Ca₄Sr₂TeS₅ (C2) by DD-RSH-CAM+SOC -> theoretical band-gap energy 3.54 eV
FrYSe2 (R-3m), -1.6% uniaxial strain along [11-20] by LDA -> theoretical band-gap energy 1.58 eV